First-principles data

Au2LiNaGe2 (space group #44); r2SCAN; G: 21 GPa; Young's modulus (Y): 57 GPa
NiZnF6 (space group #148); r2SCAN; G: 37 GPa; Young's modulus (Y): 87 GPa
HgCdO2 (space group C2/m); r2SCAN; G: 14 GPa; Young's modulus (Y): 39 GPa
half-Heusler BiMgLi (space group #216); r2SCAN; G: 25.4 GPa; Young's modulus (Y): 61 GPa
Pt2OsTi (space group #123); r2SCAN; G: 171 GPa; Young's modulus (Y): 427 GPa
U2ReC2 (space group I4/mmm), no spin; r2SCAN; G: 44.4 GPa; Young's modulus (Y): 124 GPa
Os3Cr2O10 (space group #136); r2SCAN+U; G: 100 GPa; Young's modulus (Y): 265 GPa
vanadium(III) oxide chloride (space group #59); r2SCAN+rVV10; G: 29 GPa; Young's modulus (Y): 71 GPa
Au2YSi2 (space group #139); r2SCAN; G: 49 GPa; Young's modulus (Y): 130 GPa
TaLi3Se4 (space group #215); PBE; G: 5.8 GPa; Young's modulus (Y): 15 GPa
GaIr4Co2W (space group #123); r2SCAN; G: 131 GPa; Young's modulus (Y): 338 GPa
Al3CrO6 (space group Cm); r2SCAN+U; G: 104 GPa; Young's modulus (Y): 267 GPa
PaLiO3 (space group #194); r2SCAN; G: 80 GPa; Young's modulus (Y): 210 GPa
NaCuTe (space group Pnma); r2SCAN+rVV10; G: 21.6 GPa; Young's modulus (Y): 56.3 GPa
Pt3CoO6 (space group #65); r2SCAN; G: 81 GPa; Young's modulus (Y): 216 GPa
Al2RuMn (space group #225); r2SCAN; G: 53 GPa; Young's modulus (Y): 142 GPa
lithium magnesium germanate (space group #74); r2SCAN; G: 92.7 GPa; Young's modulus (Y): 226 GPa
ReScB4 (space group #65); r2SCAN; G: 190 GPa; Young's modulus (Y): 455 GPa
calcium magnesium silicide (space group #62); r2SCAN; G: 44 GPa; Young's modulus (Y): 104 GPa
W3P2 (space group #115); r2SCAN; G: 130 GPa; Young's modulus (Y): 335 GPa
Al2NaOF5 (space group #123); r2SCAN; G: 86 GPa; Young's modulus (Y): 212 GPa
geversite (platinum diantimonide); r2SCAN+rVV10; G: 73 GPa; Young's modulus (Y): 182 GPa
alpha-potassium hydrogen fluoride (space group #140); PBE; G: 13 GPa; Young's modulus (Y): 32 GPa
CdLu2Te4 (space group #227); r2SCAN+rVV10; G: 16 GPa; Young's modulus (Y): 43 GPa
Mo3B2C (space group #65); r2SCAN; G: 180.5 GPa; Young's modulus (Y): 458 GPa
NiV4B4H (space group #44); r2SCAN; G: 186 GPa; Young's modulus (Y): 454 GPa
Na4SiSe2S2 (space group P21212); PBE; G: 7.8 GPa; Young's modulus (Y): 20 GPa
YCrO3 (space group Pnma); r2SCAN+U; G: 106 GPa; Young's modulus (Y): 272 GPa
D022 HfGa3 (space group I4/mmm); r2SCAN; G: 83 GPa; Young's modulus (Y): 200 GPa
Tl2HgSnTe4 (space group I-42m); r2SCAN+rVV10; G: 15 GPa; Young's modulus (Y): 37 GPa
In3Cs2 (space group #139); r2SCAN; G: 12 GPa; Young's modulus (Y): 30 GPa
NiPr2BaO5 (space group #71); r2SCAN; G: 60 GPa; Young's modulus (Y): 155 GPa